Calculated properties

sodium copper titanium oxide Na2CuTiO4 (P-1, No. 2) / r²SCANh / calculated energy band gap 2.88 eV
Li2MgSc4Si8O24 (C2/m, No. 12) / DFT-HSE06 / calculated energy band gap 6.45 eV
calcium platinum oxide Ca2PtO4 (P-62m, No. 189) / DFT-HSE06 / calculated energy band gap 2.81 eV
cesium silver vanadium selenide Cs2AgVSe4 (Ibam, No. 72) / DFT-HSE06 / calculated energy band gap 1.68 eV
CuZn2Te2I (P3m1) / HSEsol / calculated energy band gap 2.20 eV
Cs-Al-Bi compound Cs3AlBi2 (P2_1/c, No. 14) / r²SCAN+rVV10 / calculated energy band gap 0.89 eV
As2TeO8 (P2_1/c, No. 14) / DFT-HSE06 / calculated energy band gap 3.34 eV
GeSi5As4 (C2/m) / DFT-HSE06 / calculated energy band gap 1.47 eV